Simulation summary

decomposition of the NiCl adsorbate to Ni and Cl adatoms on aluminum-terminated NiAl(100) | RPBE//rev-vdW-DF2 | E_a from the adsorbed reactant 0.34 eV
layered hexagonal (held flat) AlN with Nd on 4.17% of the cation sites, stress-free, one quasi-random Al46Nd2N48 cell | r2SCAN+rVV10 (remark: not checked against measurements) | relative energy with respect to the wurtzite phase 253.0 meV per formula unit
the reaction AlH3(N(CH3)3)* → AlH2(N(CH3)3)* + H* on Mo(110) precovered with 5.3 I per nm², 1.12 nm² cell | rev-vdW-DF2 | Al-H bond length in the transition state (breaking bond) 2.13 Å | imaginary frequency of the transition state (magnitude, rigid slab) 575 1/cm | Bader charge on the adsorbate in the transition state (net) 0.10 e | ZPE correction to the forward barrier -0.08 eV
OsSi [Pm-3m], unsupported (100) film with a thickness of 0.73 nm, made, 5-layer slab, Si-terminated on both sides | RPBE on rescaled r2SCAN geometries (remark: a lower magnetic state may have been missed; functionals differ widely on its moments) | g(E_F), electronic density of states per atom at the Fermi level 0.763 states/(eV atom)
fluorinated anatase TiO2 (101) slab with 10.3 F atoms per square nanometre, reaction Ti(HCOO)2* + F* + HCOOH(g) → Ti(HCOO)3* + HF(g) at a top Ti atom (originally bonded to 4 O and 2 F), periodic surface cell, 1.16 nm² in area | rev-vdW-DF2//r2SCAN+rVV10 (remark: not checked against measurements) | reaction energy of ligand uptake 0.43 eV
hydrogen-covered germanium (001) 2×1 surface, reaction SiH2Cl2(g) + H* → SiHCl2* + H2(g) (exchange with a surface group; the two bonds swap partners) at a surface Sn atom next to Ge, slab model with a 2.56 nm² lateral cell | r2SCAN+rVV10 | TS distance between the Si and Sn atoms that become bonded 2.97 Å | R(H-H) in the transition-state geometry, new bond 1.21 Å | R(Si-H) in the transition-state geometry, bond broken 1.64 Å | R(Sn-H) in the transition-state geometry, bond broken 2.07 Å | lower bound on the imaginary frequency of the transition state 1073 1/cm
cubic Y2O3, Y vacancy defect neighboring a substitutional Zr impurity at the Y site (Vac(Y)–Zr(Y)), charge -1, spin 1/2, on the Y site with 6 O at a mean 2.28 Å and the Y site with 6 O at a mean 2.28 Å, about C1 symmetry, nucleus: Y with 6 O at 2.20 to 2.37 Å, 2.28 Å from the atom with the most spin | hybrid DFT (HSE06) (remark: this charge is never the stable one; the isotropic part lacks core polarization) | smallest-magnitude principal component of A(⁸⁹Y) 7.28 MHz | intermediate-magnitude principal value of the ⁸⁹Y hyperfine tensor 7.63 MHz | largest-magnitude principal value of the ⁸⁹Y hyperfine tensor 7.92 MHz
tetragonal (P42/nmc) ZrO2 with Al on 12.5% of the cation sites and compensating vacancies on 3.12% of the O sites, clamped to the polar phase's (111) plane at 0% biaxial strain, in its own lowest orientation, one quasi-random Zr28Al4O62 cell | DFT (LDA) (remark: the same calculation in r2SCAN+rVV10 missed its lab check; the polar phase is strongly distorted; the tetragonal cell is distorted, and is tetragonal only on average) | energy relative to the polar orthorhombic Pca2_1 film -38.3 meV per formula unit
perovskite SrZrO3 with 1 Sc for Zr and 1 Nb for Zr in 8 formula units, lowest arrangement found, stress-free, space group P-1 | r2SCAN+rVV10 (remark: not checked against measurements) | average bond length d_av of Sc 2.103 Å | shortest bond distance involving scandium 2.080 Å | effective coordination number (ECoN) of Sc 5.9 | max. Sc displacement from ideal site 0.00 Å | max. O displacement from ideal site 0.49 Å
ZrC [Fm-3m], Bi diffusion via vacancies, substitutional on the C site, paired with V_C | DFT (r2SCAN) | magnetic moment of Bi in the lowest-energy state 0 μ_B | ΔV_rel (ground state) 25.4 Å3 | shortest Bi–Zr interatomic distance in the most stable configuration 2.61 Å | shortest Bi–C interatomic distance in the most stable configuration 3.33 Å
reaction CO* → C* + O* on Ru/Si-terminated CsCl-type RuSi(110) precovered with 14.4 Si per nm², slab area 0.97 × 10⁻¹⁴ cm² per cell | rev-vdW-DF2 (remark: this method missed its lab check on clean surfaces' barriers; an adsorbed state may be short-lived; the surface itself rearranges) | E_a from the adsorbed reactant 1.10 eV
O vacancy in amorphous In–Mg–O with a cation ratio In:Mg of 5:1, E_F = E_CBM, μ = ½E(O2) | DD-PBE0 (remark: a learned potential made the glass; not checked against measurements; some of its traps are shallow in r2SCAN, and may ionise in a larger cell) | formation energy spread (1σ) over sites at charge 0 0.41 eV
amorphous In-Ga-Zn oxide (In:Ga:Zn = 1:3:6), Zn atom (bonded to 4 O at 1.88 to 2.04 Å), defect-free, quenched sample 5 | LAK on r2SCAN geometries (remark: such values missed their lab check; a learned potential made the glass) | nuclear quadrupole coupling constant C_Q of ⁶⁷Zn -20.9 MHz
Mg/Au(111) (single adatom) | RPBE (remark: the same calculation in r2SCAN+rVV10 missed its lab check on metal adatoms) | E_b of the adatom relative to the free atom (negative = bound) -1.529 eV
SiH(NMe2)3 adsorbed on bare GaN(10-10), coverage 1.01 per nm², intact | r2SCAN+rVV10 (remark: at best metastable, as a reacted form is lower in r2SCAN+rVV10) | shortest N_ads–Ga_surf bond distance 2.19 Å | maximum adsorption-induced Si–N bond length change 0.083 Å | maximum adsorption-induced C–N bond length change 0.048 Å | maximum adsorption-induced Si–H bond length change -0.030 Å
defect-free Hf-O bonding site near the interface of an a-HfO2 film on a-SiO2 (model 2), 0.9 Å into the amorphous HfO2 from interface 1, total charge 0, reaction: among the atoms of Hf-O + H2, a step that breaks Hf-O and H-H and forms Hf-O, Hf-H, Hf-O and O-H | r2SCAN+rVV10 (remark: one path at one site in one model; a more direct path may be much lower; may include a change elsewhere in the stack; the end differs between HSE06 and r2SCAN; not checked against measurements) | reverse reaction barrier 0.15 eV
TiSi [Pnma], Pt diffusion via vacancies, Si-site substitution plus Si vacancy, b < c < a cell convention | DFT (r2SCAN) | QTAIM (Bader) net atomic charge of Pt at the saddle point -2.28 e | m_Pt at the TS 0.01 μ_B | relaxation volume ΔV_rel at the transition state 11.1 Å3 | shortest Pt–Si separation in the transition-state geometry 2.38 Å | shortest Pt–Ti separation in the transition-state geometry 2.46 Å
metathesis reaction IrCl(CO)3 + SiH2Cl2 → IrH(CO)3 + SiHCl3 in the gas phase | ωB97X-D3(BJ) | r(Ir–Cl) of the reacting bond in the first reactant 2.33 Å | BO_Mayer(Ir–Cl) of the reacting bond in reactant 1 0.75 | atomic charge of Ir in the first reactant from Hirshfeld population analysis 0.00 e | Si–H interatomic distance for the bond undergoing reaction in the second reactant 1.47 Å | MBO of the reacting Si–H bond in reactant 2 0.94 | q_Hirshfeld(Si) in reactant 2 0.35 e
monoclinic HfO2 [P21/c], Al on Hf's site next to W on Hf's site, charge -1, spin 1, about C1 symmetry, nucleus: W with 7 O at 2.04 to 2.20 Å, part of the defect and with the most spin | hybrid DFT (HSE06) (remark: transition-metal guests' couplings missed their lab check; much of the isotropic part may be the PAW potential's error; the PAW potential made test molecules' isotropic parts too large; the orbital term is left out, and may be large; the isotropic part lacks core polarization; in a test radical the isotropic part was over 25% off the all-electron value) | tungsten-183 principal hyperfine parameter of least magnitude -162 MHz | principal ¹⁸³W hyperfine coupling constant (second largest in magnitude) -180 MHz | largest-magnitude principal value of the ¹⁸³W hyperfine tensor -200 MHz
hydrogenated amorphous silicon, with 10% H (modelled as H12Si108), reaction Si-Si + CH3OH → Si-OCH3 + H-Si of one molecule with one Si-Si bond, at one 2.36 Å bond picked as typical, with the attacked Si bonded to 4 Si, and the leaving Si to 4 Si at angles of 88°, 102° and 111° to the bond | r2SCAN+rVV10 (remark: this method missed its lab check on reaction energies; a learned potential made the glass; some cells of the glass have a lower form) | reaction energy ΔE referenced to the isolated molecule and the bare glass, negative if favorable 1.16 eV
MoSi2 [I4/mmm], V_Mo-V_Si divacancy | PBEsol + transition-state theory with r2SCAN vibrations (remark: the same calculation in r2SCAN missed its lab check on diffusion in compounds; a lower path may exist; an unusually large prefactor, for which the harmonic approximation is untested) | lg D of the defect itself, ⊥ c, 300 °C, D in cm² s⁻¹ -32.9
wurtzite AlN [P63mc], substitutional Ti impurity at the Al site neighboring a substitutional Sc impurity at the Al site (Ti(Al)–Sc(Al)), charge 0, spin 1/2, about Cs symmetry, nucleus: Al with 4 N at 1.87 to 1.90 Å, 3.16 Å from the atom with the most spin, mean of 2 alike | hybrid DFT (HSE06) (remark: the isotropic part lacks core polarization) | isotropic component of the aluminum-27 hyperfine interaction 13.8 MHz | ²⁷Al dipolar hyperfine coupling b (A_∥ = a_iso + 2b) 1.12 MHz
4H-SiC, H at an interstitial site neighboring a substitutional P impurity at the C site (H(i)–P(C)), hexagonal C site, spin moment 0 μB in charge state +2 and 1 μB in charge state +1, metastable in charge state +2 | HISS (remark: one charge is never the lowest (negative U); the pair isn't bound at some charges) | generalised configuration coordinate offset ΔQ between the +2 and +1 charge states 2.87 amu^½ Å | largest shift in atomic position between the relaxed +2 and +1 charge states 2.06 Å
antipolar orthorhombic (Pbca) ZrO2 co-doped with 6.25 cat.% Zn and 6.25 cat.% W, unstressed, disorder represented by a single Zr28Zn2W2O64 quasirandom cell | HSE06 on r2SCAN+rVV10 geometries (remark: not checked against measurements) | ΔE vs. Pca2_1 2.4 meV per formula unit